amorphous gallium-zinc oxide (1:5 Ga:Zn), 12 O atoms (those within 4 Å of the defect) at an O vacancy holding one H (charge -1; as H on metal; the missing O was bonded to 5 Zn; nearest metals Zn at 2.0 Å, Zn at 2.0 Å, Zn at 2.2 Å, Zn at 2.4 Å and Zn at 2.5 Å) by r2SCAN meta-GGA (remark: not checked against measurements; a learned potential made the glass; it may ionize in a larger cell; metals trap two of the electrons, and in HSE06 such forms are almost never as stable as charge +1; without the cell's charged background, about 0.2 eV higher per unit of positive charge) => average O 1s XPS binding-energy shift (initial-state approximation, referenced to the same atoms without the defect) -0.05 eV
amorphous indium-zinc oxide (1:1 In:Zn), 14 O atoms (those within 4 Å of the defect) at an O vacancy holding one H (charge -1; as H on metal; the missing O was bonded to 1 In and 2 Zn; nearest metals Zn at 1.7 Å, In at 1.9 Å, Zn at 2.0 Å, Zn at 3.1 Å and Zn at 3.4 Å) by r2SCAN meta-GGA (remark: not checked against measurements; a learned potential made the glass; it may ionize in a larger cell; metals trap two of the electrons, and in HSE06 such forms are almost never as stable as charge +1; without the cell's charged background, about 0.2 eV higher per unit of positive charge) => average O 1s XPS binding-energy shift (initial-state approximation, referenced to the same atoms without the defect) -0.09 eV
amorphous multicomponent oxide with In, Ga and Zn cations in a mole ratio of 1:4:1, 13 O atoms (those within 4 Å of the defect) at interstitial H (charge -1; as H on metal; nearest metals In at 1.9 Å, Ga at 1.9 Å, Zn at 2.6 Å, Ga at 2.8 Å and Zn at 3.1 Å) by r2SCAN meta-GGA (remark: not checked against measurements; a learned potential made the glass; usually not the lowest form at this charge; includes a lasting rearrangement of the glass; without the cell's charged background, about 0.2 eV higher per unit of positive charge) => average O 1s XPS binding-energy shift (initial-state approximation, referenced to the same atoms without the defect) -0.09 eV
amorphous multicomponent oxide with In, Ga and Zn cations in a mole ratio of 3:1:1, 13 O atoms (those within 4 Å of the defect) at an O vacancy (charge +2; the missing O was bonded to 2 In and 2 Zn; nearest metals Zn at 2.2 Å, In at 2.5 Å, Zn at 2.6 Å, In at 2.7 Å and Zn at 3.6 Å) by r2SCAN meta-GGA (remark: not checked against measurements; a learned potential made the glass; without the cell's charged background, about 0.2 eV higher per unit of positive charge) => average O 1s XPS binding-energy shift (initial-state approximation, referenced to the same atoms without the defect) 0.23 eV
amorphous gallium-zinc oxide (5:1 Ga:Zn), 11 O atoms (those within 4 Å of the defect) at interstitial H (charge -1; as H on metal; nearest metals Ga at 1.5 Å, Zn at 2.1 Å, Ga at 2.5 Å, Ga at 2.8 Å and Ga at 2.9 Å) by r2SCAN meta-GGA (remark: not checked against measurements; a learned potential made the glass; usually not the lowest form at this charge; without the cell's charged background, about 0.2 eV higher per unit of positive charge) => average O 1s XPS binding-energy shift (initial-state approximation, referenced to the same atoms without the defect) 0.10 eV